Calculations on L12 Ni3Ge in Pm-3m with DFT-LDA yield a mean Fermi velocity of 1.495 10⁵ m/s.
Calculations on hexagonal close-packed lanthanum metal (8 GPa) with r2SCAN+SOC yield a mean Fermi velocity of 4.458 10⁵ m/s.
Calculations on hexagonal close-packed yttrium with LDA (VWN) (remark: doubtful) yield a mean Fermi velocity of 2.627 10⁵ m/s.
With DFT (PBE), we obtain for tetragonal AgTi in P4/nmm (cell parameters taken from TiCd) (remark: doubtful) a mean Fermi velocity of 2.436 10⁵ m/s.